Relaxed structures from a DFT study of N on O's site in amorphous Ga-Zn oxide (Ga:Zn = 1:1)

They can include metastable forms and reference structures, such as a clean host or a free molecule. Learned potentials proposed many of the starting structures, and made any amorphous part.

A periodic cell (Ga36NO89Zn36, charge +1), relaxed in r2SCAN:
162
Lattice="12.6413 0 0 0 12.6413 0 0 0 12.6413" pbc="T T T"
Zn 9.728 11.248 0.037
O 11.363 1.407 0.13
O 8.001 12.045 0.206
Ga 10.469 2.934 0.379
O 5.657 9.789 0.397
O 3.897 2.615 0.511
Zn 8.91 7.793 0.517
O 11.463 4.485 0.598
Ga 4.236 10.921 0.888
O 8.942 5.568 1.034
O 6.395 4.412 1.143
Ga 11.568 9.229 1.096
Zn 7.653 0.997 1.232
O 2.392 7.544 1.24
Zn 12.249 0.186 1.297
Zn 2.61 1.172 1.336
O 11.092 11.055 1.429
O 9.087 2.709 1.635
Ga 5.322 2.98 1.632
O 10.817 7.564 1.551
Zn 6.311 8.214 1.617
Zn 7.256 10.857 1.605
O 1.36 12.261 1.579
O 8.065 9.068 1.82
Ga 10.851 5.779 1.964
Ga 8.024 4.339 2.106
O 5.538 11.711 2.108
O 1.499 2.539 2.375
O 0.392 9.259 2.434
O 3.332 10.248 2.47
O 6.662 1.992 2.563
Ga 1.571 10.773 2.568
O 12.629 5.68 2.703
Zn 0.972 7.325 2.675
Zn 3.546 8.288 2.685
O 8.56 12.023 2.851
Zn 10.141 1.875 3.02
Ga 0.589 3.993 3.021
O 3.632 0.969 3.059
O 5.33 7.73 3.119
Ga 10.325 11.518 3.096
O 11.374 0.412 3.191
O 4.448 3.527 3.278
O 9.877 4.942 3.357
Zn 8.88 8.95 3.525
Ga 4.727 12.302 3.614
Ga 2.838 2.536 3.737
O 11.733 3.009 3.738
O 7.203 4.795 3.701
O 10.53 9.984 4.039
O 2.429 7.414 4.115
Ga 7.118 1.806 4.295
O 1.999 4.228 4.281
Zn 12.415 9.593 4.402
O 1.082 11.081 4.367
Ga 5.608 4.297 4.495
O 7.191 9.605 4.487
Zn 7.6 11.421 4.451
Zn 12.561 1.372 4.578
O 8.957 1.871 4.58
O 9.438 7.475 4.555
Zn 8.395 5.89 4.716
Ga 6.013 8.259 4.744
O 6.241 0.191 4.776
Ga 10.631 4.097 4.821
Ga 2.863 5.726 4.826
O 1.876 1.457 5.124
O 12.354 7.872 5.35
O 3.903 11.758 5.27
O 4.622 5.554 5.367
Ga 2.066 12.199 5.445
O 6.335 2.905 5.537
O 6.988 6.99 5.782
Ga 10.592 8.068 5.784
O 8.936 11.787 5.796
Ga 9.645 0.832 5.971
O 12.033 4.143 6.028
Zn 2.55 8.22 6.017
O 4.657 8.428 6.015
O 11.446 0.861 6.091
O 9.192 4.461 6.055
Zn 5.284 0.239 6.429
O 2.173 6.278 6.494
Zn 4.322 10.217 6.62
Zn 0.239 6.571 6.76
Zn 7.724 3.159 6.926
O 10.709 9.602 6.882
Zn 5.353 6.608 6.969
O 2.455 9.843 7.031
Zn 2.444 1.974 7.143
Ga 9.132 10.569 7.124
O 9.786 7.05 7.234
O 1.471 12.488 7.175
N 11.935 4.904 7.294
Ga 8.004 7.55 7.273
O 8.771 1.59 7.393
O 3.493 3.614 7.366
Ga 10.091 5.249 7.522
O 7.808 9.334 7.543
Zn 12.334 1.023 7.755
O 4.304 1.063 7.804
Ga 2.906 5.227 7.888
O 5.423 11.202 7.879
O 0.918 2.366 8.233
O 0.305 7.807 8.234
Ga 1.717 11.001 8.258
O 6.575 3.584 8.422
O 6.99 6.573 8.421
Ga 11.79 9.177 8.36
O 4.189 6.384 8.491
Zn 4.797 2.889 8.637
Ga 0.314 3.984 8.726
O 9.176 11.533 8.652
Zn 6.445 9.817 8.865
Ga 9.209 0.688 8.957
O 9.223 4.555 8.958
O 0.118 10.605 9.007
Ga 4.495 12.338 9.068
Ga 7.39 4.999 9.202
O 1.625 5.193 9.183
O 10.937 1.395 9.267
O 2.891 11.593 9.602
O 10.635 8.886 9.73
Zn 10.335 3.199 9.829
Zn 1.013 6.995 9.799
O 5.344 8.574 10.061
Ga 4.17 7.152 10.161
Zn 9.4 10.296 10.207
O 8.119 1.12 10.31
O 4.15 2.577 10.449
O 12.08 3.833 10.36
O 5.422 0.024 10.568
O 7.438 10.193 10.583
O 2.509 7.624 10.843
Zn 11.676 0.701 10.966
O 7.274 4.747 11.035
Zn 12.314 10.708 10.955
O 10.606 11.666 11.029
Zn 7.22 12.192 11.07
Zn 7.511 2.691 11.218
O 12.334 6.627 11.207
O 9.472 6.84 11.326
Ga 10.989 7.915 11.264
Ga 2.406 11.822 11.441
O 0.694 12.36 11.351
O 4.345 5.777 11.485
Ga 6.358 8.976 11.539
O 9.433 3.439 11.575
Zn 3.228 3.79 11.556
Ga 4.773 1.395 11.766
Ga 12.602 4.9 11.781
Ga 8.937 5.236 11.825
O 12.6 9.171 12.131
O 1.705 4.672 12.256
O 2.916 10.3 12.315
Zn 6.034 5.644 12.364
Zn 1.838 8.757 12.362
O 10.037 9.237 12.366
Zn 2.708 6.28 12.51
O 6.852 7.448 12.512
O 3.652 0.054 12.58
O 6.398 1.868 12.55

A periodic cell (Ga36NO89Zn36, charge +1), relaxed in HSE06:
162
Lattice="12.6413 0 0 0 12.6413 0 0 0 12.6413" pbc="T T T"
Zn 9.729 11.244 0.045
O 11.37 1.422 0.141
O 8.001 12.044 0.213
Ga 10.465 2.941 0.38
O 5.653 9.788 0.397
O 3.902 2.606 0.517
Zn 8.92 7.795 0.521
O 11.455 4.491 0.584
Ga 4.229 10.912 0.89
O 8.94 5.555 1.034
O 6.381 4.408 1.132
Ga 11.572 9.23 1.092
Zn 7.635 1.003 1.219
O 2.392 7.537 1.23
Zn 12.237 0.192 1.321
Zn 2.61 1.16 1.344
O 11.088 11.051 1.439
O 10.831 7.558 1.537
O 9.091 2.72 1.64
Ga 5.31 2.987 1.641
Zn 6.321 8.224 1.616
Zn 7.251 10.859 1.611
O 1.349 12.257 1.583
O 8.071 9.068 1.822
Ga 10.862 5.779 1.958
Ga 8.005 4.334 2.083
O 5.52 11.697 2.119
O 1.504 2.545 2.377
O 0.388 9.259 2.437
O 3.315 10.234 2.455
O 6.655 1.998 2.56
Ga 1.565 10.77 2.57
O -0.001 5.669 2.687
Zn 0.98 7.32 2.662
Zn 3.543 8.277 2.68
O 8.552 12.006 2.86
Zn 10.132 1.894 3.044
Ga 0.596 3.99 3.028
O 3.633 0.972 3.068
O 5.331 7.735 3.112
Ga 10.317 11.522 3.096
O 11.355 0.418 3.196
O 4.449 3.526 3.285
O 9.906 4.971 3.368
Zn 8.867 8.972 3.541
Ga 4.726 12.309 3.618
Ga 2.835 2.535 3.738
O 11.736 3.017 3.749
O 7.208 4.8 3.681
O 2.432 7.4 4.11
O 10.525 10.002 4.05
Ga 7.108 1.804 4.29
O 2.006 4.226 4.279
Zn 12.406 9.598 4.398
O 1.088 11.083 4.367
Ga 5.618 4.304 4.485
O 7.165 9.617 4.476
Zn 7.6 11.43 4.471
Zn 12.548 1.377 4.594
O 8.937 1.842 4.585
O 9.421 7.497 4.57
Zn 8.408 5.888 4.702
Ga 6.01 8.257 4.737
O 6.23 0.198 4.777
Ga 10.66 4.132 4.821
Ga 2.866 5.721 4.827
O 1.875 1.452 5.123
O 3.899 11.757 5.267
O 4.623 5.547 5.36
O 12.344 7.878 5.357
Ga 2.066 12.2 5.445
O 6.352 2.922 5.524
O 6.987 6.994 5.77
Ga 10.588 8.071 5.788
O 8.929 11.782 5.819
Ga 9.637 0.825 5.978
O 12.043 4.173 6.035
O 9.214 4.462 6.044
Zn 2.567 8.211 6.015
O 4.661 8.428 6.009
O 11.432 0.869 6.101
Zn 5.278 0.21 6.44
O 2.18 6.275 6.49
Zn 4.313 10.212 6.621
Zn 0.247 6.581 6.768
Zn 7.728 3.147 6.928
O 10.701 9.594 6.895
Zn 5.355 6.605 6.962
O 2.454 9.837 7.034
Zn 2.443 1.982 7.15
Ga 9.133 10.562 7.137
O 9.78 7.046 7.228
O 1.468 12.478 7.172
N 11.934 4.907 7.284
Ga 8.002 7.546 7.257
O 8.772 1.579 7.401
O 3.494 3.618 7.384
Ga 10.095 5.252 7.515
O 7.809 9.327 7.543
Zn 12.328 1.018 7.766
O 4.304 1.058 7.809
Ga 2.91 5.233 7.888
O 5.414 11.198 7.882
O 0.905 2.376 8.218
O 0.303 7.811 8.241
Ga 1.718 10.997 8.255
O 6.584 3.582 8.429
O 6.995 6.559 8.398
Ga 11.79 9.176 8.363
O 4.188 6.39 8.489
Zn 4.801 2.884 8.643
Ga 0.314 3.993 8.714
O 9.181 11.528 8.658
O 9.227 4.551 8.943
Zn 6.451 9.815 8.871
Ga 9.214 0.678 8.962
O 0.123 10.598 9
Ga 4.492 12.338 9.071
Ga 7.401 4.999 9.194
O 1.62 5.199 9.166
O 10.932 1.39 9.279
O 2.891 11.591 9.597
O 10.648 8.886 9.74
Zn 10.339 3.201 9.831
Zn 1.014 6.993 9.8
O 5.351 8.564 10.068
Ga 4.172 7.152 10.158
Zn 9.405 10.287 10.212
O 8.117 1.116 10.302
O 12.078 3.852 10.344
O 4.152 2.569 10.456
O 5.415 0.019 10.569
O 7.437 10.191 10.589
O 2.515 7.624 10.84
Zn 12.31 10.706 10.948
Zn 11.677 0.695 10.984
O 7.288 4.755 11.024
O 10.602 11.663 11.038
Zn 7.216 12.197 11.076
Zn 7.511 2.691 11.203
O 12.339 6.629 11.211
O 9.487 6.833 11.337
Ga 10.995 7.913 11.271
O 0.702 12.353 11.331
Ga 2.41 11.822 11.435
O 4.348 5.781 11.48
Ga 6.357 8.977 11.543
O 9.434 3.441 11.575
Zn 3.231 3.779 11.569
Ga 4.771 1.39 11.769
Ga 12.6 4.902 11.773
Ga 8.941 5.236 11.828
O 12.603 9.174 12.136
O 1.7 4.669 12.243
Zn 6.041 5.65 12.348
O 2.92 10.306 12.306
Zn 1.846 8.761 12.359
O 10.046 9.235 12.367
O 6.399 1.866 12.533
Zn 2.703 6.277 12.492
O 6.855 7.453 12.511
O 3.648 0.053 12.576

A periodic cell (Ga36NO89Zn36, net moment 1 μB), relaxed in r2SCAN:
162
Lattice="12.6413 0 0 0 12.6413 0 0 0 12.6413" pbc="T T T"
O 11.274 1.394 0.064
Zn 2.729 6.334 0.056
O 7.96 12.022 0.138
Ga 10.435 2.948 0.315
O 5.633 9.817 0.356
Zn 8.879 7.824 0.487
O 3.912 2.611 0.555
O 11.454 4.472 0.664
Ga 4.209 10.932 0.889
O 8.895 5.601 0.951
O 6.362 4.425 1.141
Ga 11.532 9.307 1.061
Zn 12.245 0.271 1.224
Zn 7.646 0.985 1.223
O 2.357 7.634 1.346
O 11.066 11.179 1.303
Zn 2.63 1.223 1.379
O 10.813 7.599 1.472
O 1.352 12.351 1.512
O 9.066 2.739 1.594
Zn 6.287 8.249 1.619
Zn 7.236 10.852 1.554
Ga 5.301 3.018 1.696
O 8.058 9.073 1.831
Ga 10.854 5.829 1.91
Ga 8.021 4.37 2.057
O 5.51 11.712 2.096
O 0.329 9.396 2.379
O 6.615 1.983 2.549
O 1.457 2.581 2.493
O 3.291 10.347 2.525
Ga 1.517 10.861 2.527
O 12.626 5.767 2.697
O 8.444 12.157 2.741
Zn 3.498 8.35 2.81
Ga 10.232 11.747 2.902
Zn 0.829 7.51 3.018
O 11.318 0.624 3.082
O 3.59 0.972 3.129
Zn 10.146 2.184 3.119
Ga 0.636 4.115 3.107
O 9.84 4.899 3.206
O 5.332 7.867 3.17
O 4.444 3.557 3.338
Zn 8.971 8.97 3.534
Ga 4.66 12.24 3.609
O 7.201 4.825 3.668
Ga 2.841 2.576 3.821
O 10.425 10.245 3.873
O 11.811 3.195 4.017
O 2.44 7.442 4.234
Ga 7.064 1.756 4.281
O 0.964 11.351 4.28
O 2.031 4.298 4.366
O 9.64 7.44 4.428
Zn 12.199 9.988 4.442
Zn 7.645 11.456 4.399
Zn 12.576 1.367 4.507
O 8.895 1.784 4.546
Ga 5.641 4.328 4.539
O 7.341 9.623 4.515
Zn 8.427 5.947 4.614
O 6.189 0.136 4.768
Ga 10.722 4.485 4.772
Ga 6.146 8.294 4.78
Ga 2.911 5.805 4.94
O 12.614 8.241 5.08
O 1.898 1.512 5.216
O 3.842 11.669 5.274
Ga 2.058 12.249 5.437
O 6.362 2.909 5.524
O 4.666 5.569 5.459
O 11.639 5.797 5.624
O 7.155 6.967 5.712
Ga 10.944 7.618 5.673
O 8.982 11.774 5.753
Ga 9.669 0.828 5.938
O 9.284 4.369 6.014
O 11.481 0.92 6.064
Zn 1.593 8.135 6.206
O 4.986 8.426 6.182
Zn 5.283 0.021 6.455
O 2.095 6.124 6.613
Zn 4.138 10.027 6.572
O 10.804 9.413 6.717
Zn 7.761 3.111 6.908
Zn 5.393 6.683 7.033
Ga 9.268 10.464 6.983
Zn 0.242 5.798 7.108
O 2.334 9.688 7.065
Zn 2.537 1.889 7.199
O 9.88 6.963 7.246
Ga 8.125 7.511 7.229
O 1.425 12.383 7.164
O 8.805 1.553 7.377
O 3.537 3.543 7.407
Ga 10.126 5.152 7.501
O 7.93 9.289 7.548
Zn 12.374 0.977 7.737
O 4.325 0.976 7.805
O 5.32 11.082 7.845
Ga 2.989 5.146 7.967
O 0.273 7.567 8.043
N 11.814 4.443 8.059
Ga 11.758 8.988 8.265
Ga 1.688 10.919 8.265
O 1.092 2.106 8.44
O 6.586 3.539 8.404
O 7.01 6.577 8.353
O 9.359 11.477 8.504
O 4.232 6.316 8.579
Zn 4.846 2.795 8.668
Zn 6.439 9.709 8.747
Ga 9.291 0.621 8.914
O 9.163 4.541 8.939
O 0.134 10.362 8.982
Ga 4.467 12.235 9.067
O 10.985 1.41 9.218
Ga 0.558 3.641 9.169
Ga 7.356 4.994 9.16
O 1.723 5.061 9.313
O 2.853 11.529 9.611
Zn 10.48 3.29 9.729
O 10.649 8.803 9.686
Zn 0.995 6.915 9.773
O 5.307 8.558 10.048
Zn 9.398 10.247 10.071
O 8.153 1.048 10.234
Ga 4.112 7.156 10.21
O 5.401 0.015 10.536
O 4.15 2.607 10.484
O 7.428 10.171 10.484
O 12.237 3.517 10.731
O 2.434 7.631 10.837
Zn 11.676 0.711 10.925
Zn 12.266 10.655 10.87
O 10.587 11.658 10.9
O 7.233 4.755 11
Zn 7.203 12.168 11.003
Zn 7.572 2.646 11.133
O 12.269 6.497 11.117
O 9.441 6.877 11.296
Ga 10.996 7.895 11.27
O 0.651 12.3 11.291
O 9.458 3.477 11.482
Ga 6.343 9 11.498
Ga 2.371 11.819 11.455
Zn 3.306 3.87 11.618
O 4.303 5.82 11.582
Ga 8.907 5.256 11.747
Ga 4.791 1.393 11.764
Ga 0.019 4.876 11.922
O 12.547 9.109 12.077
O 10.012 9.272 12.328
O 1.768 4.715 12.393
Zn 6.049 5.664 12.358
Zn 1.79 8.741 12.414
O 2.85 10.307 12.367
O 6.444 1.856 12.474
O 6.819 7.484 12.505
Zn 9.693 11.278 12.541
O 3.643 0.063 12.56

A periodic cell (Ga36NO89Zn36, net moment 1 μB), relaxed in HSE06:
162
Lattice="12.6413 0 0 0 12.6413 0 0 0 12.6413" pbc="T T T"
Zn 2.72 6.332 0.004
O 11.287 1.409 0.075
O 7.964 12.023 0.15
Ga 10.43 2.951 0.312
O 5.636 9.818 0.361
Zn 8.89 7.825 0.487
O 3.925 2.605 0.564
O 11.447 4.471 0.653
O 8.896 5.596 0.945
Ga 4.207 10.923 0.892
O 6.365 4.419 1.138
Ga 11.535 9.308 1.055
Zn 7.636 0.99 1.222
Zn 12.237 0.276 1.252
O 2.355 7.621 1.32
O 11.066 11.176 1.319
Zn 2.634 1.212 1.383
O 10.834 7.59 1.453
O 1.348 12.343 1.507
O 9.071 2.746 1.598
Zn 6.305 8.259 1.62
Zn 7.237 10.856 1.565
Ga 5.301 3.026 1.706
O 8.071 9.074 1.832
Ga 10.857 5.825 1.9
Ga 8.023 4.376 2.052
O 5.495 11.696 2.114
O 0.33 9.388 2.376
O 1.461 2.586 2.49
O 3.275 10.313 2.493
Ga 1.52 10.857 2.522
O 6.607 1.979 2.554
O 12.626 5.748 2.684
Zn 3.509 8.336 2.805
O 8.448 12.149 2.754
Zn 0.887 7.474 2.894
Ga 10.232 11.742 2.914
O 11.31 0.622 3.094
O 3.594 0.98 3.134
Zn 10.136 2.18 3.13
Ga 0.635 4.106 3.111
O 9.844 4.912 3.2
O 5.341 7.857 3.161
O 4.445 3.556 3.343
Zn 8.97 8.984 3.549
Ga 4.681 12.271 3.62
O 7.201 4.83 3.657
Ga 2.836 2.579 3.814
O 10.433 10.251 3.887
O 11.807 3.204 4.019
O 2.424 7.421 4.194
Ga 7.065 1.768 4.284
O 0.982 11.342 4.27
O 2.032 4.296 4.358
O 9.633 7.448 4.439
Zn 12.22 9.957 4.409
Zn 7.651 11.466 4.421
Zn 12.562 1.379 4.529
Ga 5.643 4.339 4.532
O 7.318 9.635 4.489
O 8.89 1.771 4.554
Zn 8.425 5.949 4.616
O 6.192 0.152 4.779
Ga 10.723 4.501 4.763
Ga 6.144 8.298 4.769
Ga 2.901 5.808 4.928
O 1.898 1.509 5.21
O 12.6 8.258 5.153
O 3.846 11.678 5.265
O 4.655 5.567 5.446
Ga 2.06 12.248 5.428
O 6.374 2.928 5.516
O 11.616 5.802 5.64
O 7.15 6.979 5.704
Ga 10.928 7.63 5.689
O 8.98 11.77 5.779
Ga 9.662 0.823 5.948
O 9.286 4.369 6
O 11.468 0.924 6.074
Zn 1.579 8.139 6.231
O 4.978 8.429 6.158
Zn 5.279 0.009 6.465
O 2.093 6.127 6.6
Zn 4.14 10.025 6.578
O 10.771 9.405 6.755
Zn 7.756 3.102 6.923
Zn 5.381 6.693 7.017
Ga 9.257 10.462 7.01
Zn 0.236 5.812 7.1
O 2.345 9.685 7.082
Zn 2.538 1.898 7.196
O 9.859 6.96 7.249
Ga 8.111 7.512 7.226
O 1.423 12.374 7.152
O 8.802 1.543 7.385
O 3.534 3.552 7.422
Ga 10.118 5.155 7.484
O 7.911 9.287 7.547
Zn 12.371 0.966 7.744
O 4.323 0.978 7.808
O 5.314 11.086 7.853
Ga 2.982 5.158 7.955
N 11.803 4.442 8.057
O 0.265 7.562 8.066
O 7.001 6.563 8.335
Ga 11.757 8.986 8.272
Ga 1.689 10.922 8.262
O 1.081 2.118 8.418
O 6.587 3.535 8.421
O 9.336 11.474 8.524
O 4.215 6.333 8.567
Zn 4.84 2.797 8.676
Zn 6.443 9.723 8.765
Ga 9.29 0.616 8.924
O 9.159 4.536 8.919
O 0.136 10.362 8.97
Ga 4.463 12.244 9.069
O 10.98 1.401 9.226
Ga 0.555 3.643 9.16
Ga 7.361 4.995 9.154
O 1.708 5.066 9.285
O 2.852 11.539 9.605
Zn 10.482 3.291 9.719
O 10.668 8.806 9.707
Zn 0.994 6.907 9.784
O 5.313 8.551 10.06
Zn 9.403 10.239 10.086
O 8.15 1.048 10.233
Ga 4.122 7.151 10.204
O 5.395 0.01 10.538
O 4.15 2.595 10.494
O 7.428 10.17 10.5
O 12.239 3.524 10.718
O 2.448 7.615 10.844
Zn 11.679 0.708 10.941
Zn 12.264 10.657 10.858
O 10.584 11.659 10.912
O 7.249 4.766 10.993
Zn 7.201 12.176 11.015
Zn 7.575 2.65 11.126
O 12.284 6.501 11.143
O 9.461 6.873 11.303
Ga 11.009 7.893 11.284
O 0.661 12.297 11.271
Ga 2.377 11.824 11.449
O 9.461 3.481 11.479
Ga 6.343 9.001 11.506
Zn 3.32 3.857 11.641
O 4.318 5.815 11.569
Ga 8.915 5.258 11.746
Ga 4.794 1.387 11.768
Ga 0.017 4.867 11.92
O 12.553 9.118 12.08
O 10.024 9.273 12.334
O 2.867 10.313 12.345
O 1.765 4.705 12.381
Zn 6.062 5.665 12.352
Zn 1.799 8.757 12.4
O 6.449 1.849 12.463
O 6.824 7.488 12.504
O 3.642 0.063 12.56
Zn 9.701 11.282 12.556

A periodic cell (Ga36NO89Zn36, charge -1), relaxed in r2SCAN:
162
Lattice="12.6413 0 0 0 12.6413 0 0 0 12.6413" pbc="T T T"
O 11.259 1.395 0.019
O 7.965 12.026 0.142
Ga 10.419 2.937 0.321
O 5.601 9.817 0.365
O 3.881 2.645 0.55
Zn 8.851 7.848 0.48
O 11.413 4.48 0.671
Ga 4.15 10.903 0.93
Zn 12.311 0.144 0.992
O 8.83 5.627 0.95
O 6.315 4.427 1.133
O 2.63 7.696 1.147
Ga 11.568 9.257 1.057
Zn 7.597 0.993 1.232
O 11.093 11.13 1.262
Zn 2.595 1.229 1.436
O 10.742 7.608 1.491
Zn 7.217 10.847 1.54
O 9.013 2.718 1.57
Zn 6.26 8.245 1.625
Ga 5.216 3.058 1.737
O 8.041 9.075 1.847
O 1.311 12.374 1.78
Ga 10.809 5.838 1.91
Ga 7.981 4.369 2.054
O 5.49 11.706 2.094
O 0.379 9.287 2.305
O 1.542 2.747 2.425
O 6.551 2.016 2.566
O 3.248 10.352 2.572
O 12.591 5.807 2.669
Ga 1.431 10.784 2.668
O 8.479 12.136 2.728
Zn 3.491 8.315 2.753
Ga 10.273 11.665 2.875
Zn 10.071 2.013 3.022
O 11.297 0.551 3.056
O 3.664 1.05 3.145
Ga 0.565 4.141 3.078
O 9.739 4.893 3.158
O 5.345 7.902 3.211
Zn 0.664 7.563 3.269
O 4.315 3.658 3.369
Zn 9.008 8.952 3.536
Ga 4.647 12.239 3.608
O 7.141 4.834 3.662
Ga 2.763 2.57 3.857
O 11.742 3.133 3.878
O 10.496 10.179 3.853
O 2.438 7.329 4.078
Ga 7.003 1.757 4.294
Zn 12.504 1.289 4.437
O 9.655 7.404 4.432
Zn 7.647 11.456 4.371
O 8.845 1.831 4.517
Ga 5.595 4.34 4.547
O 7.402 9.62 4.55
O 0.912 11.198 4.461
O 1.804 4.296 4.582
Zn 8.396 5.944 4.589
Ga 10.573 4.31 4.689
O 6.186 0.119 4.786
Ga 6.172 8.325 4.807
Ga 2.911 5.822 4.941
O 1.732 1.453 5.04
Zn 12.014 10.089 5.014
O 12.612 8.202 5.164
O 3.851 11.647 5.247
O 11.664 5.595 5.409
Ga 2.069 12.279 5.403
O 6.3 2.917 5.522
O 4.637 5.551 5.515
Ga 11.038 7.351 5.6
O 7.178 6.97 5.724
O 9.001 11.786 5.714
Ga 9.615 0.855 5.904
O 9.257 4.383 6.018
O 11.419 0.987 6.051
O 5.04 8.455 6.233
Zn 0.539 4.723 6.281
Zn 5.249 12.6 6.484
O 2.03 6.039 6.609
Zn 1.394 7.979 6.607
Zn 4.034 9.979 6.577
O 10.92 9.701 6.748
Zn 7.76 3.201 6.84
Ga 9.267 10.537 7.01
Zn 5.447 6.692 7.054
O 10.032 6.901 7.18
Ga 8.261 7.476 7.192
O 2.27 9.631 7.168
O 1.841 12.447 7.194
O 8.71 1.58 7.318
O 3.39 3.415 7.518
Ga 10.401 5.046 7.45
O 8.029 9.252 7.545
Zn 11.976 1.88 7.628
N 11.966 3.985 7.639
Zn 2.505 1.648 7.713
O 4.481 0.958 7.926
O 5.275 11.01 7.878
Ga 2.943 5.096 7.987
O 0.18 7.638 8.116
O 6.602 3.66 8.332
Ga 11.773 9.109 8.302
Ga 1.706 10.985 8.293
O 7.101 6.641 8.351
O 4.226 6.272 8.523
O 9.146 11.549 8.531
Zn 4.913 2.822 8.658
Zn 6.462 9.628 8.701
O 0.951 1.993 8.756
Ga 9.132 0.699 8.895
O 9.286 4.627 8.89
O 0.136 10.5 9.031
Ga 0.491 3.725 9.148
Ga 7.464 5.046 9.123
Ga 4.512 12.175 9.143
O 10.778 1.513 9.266
O 1.726 5.064 9.375
Zn 0.94 6.9 9.722
O 10.592 8.865 9.656
O 2.819 11.623 9.678
Zn 10.368 3.338 9.836
O 5.296 8.512 10.02
Zn 9.34 10.293 10.06
O 7.956 1.101 10.189
Ga 4.084 7.118 10.156
O 4.178 2.573 10.476
O 7.381 10.155 10.482
O 12.116 3.649 10.693
O 5.327 12.534 10.694
Zn 11.659 0.739 10.825
O 2.418 7.626 10.753
Zn 12.244 10.688 10.915
O 10.563 11.681 10.883
O 7.225 4.778 10.953
Zn 7.174 12.159 11.027
O 12.247 6.553 11.14
Zn 7.483 2.686 11.168
Ga 10.957 7.925 11.222
O 9.411 6.887 11.275
O 9.367 3.485 11.546
O 4.295 5.752 11.489
Ga 6.282 8.994 11.492
Ga 2.335 11.867 11.494
O 0.579 12.338 11.536
Zn 3.273 3.851 11.561
Ga 4.749 1.383 11.813
Ga 8.866 5.284 11.768
Ga 12.617 4.925 11.924
O 12.55 9.119 12.049
Zn 6.009 5.661 12.332
Zn 1.811 8.734 12.35
O 10.001 9.266 12.31
O 1.729 4.698 12.355
O 2.823 10.343 12.362
O 6.408 1.84 12.503
O 6.776 7.482 12.507
Zn 9.688 11.258 12.533
O 3.55 0.115 12.64
Zn 2.724 6.287 12.63
